DFT results

Task: estimate the r2SCAN meta-GGA result for an O atom (bonded to 1 Ga and 2 Zn; 1.96 Å from the defect) at interstitial H (charge +1; as a hydroxyl; nearest metals Zn at 2.5 Å, Ga at 2.5 Å, Zn at 2.5 Å, Ga at 2.7 Å and Zn at 3.0 Å) in InGaZnO4 in a low-density amorphous state at 5.53 g/cm³ (remark: such values missed their lab check; a learned potential made the glass).
Answer: NQCC C_Q for ¹⁷O -3.45 MHz and quadrupole asymmetry parameter η 0.84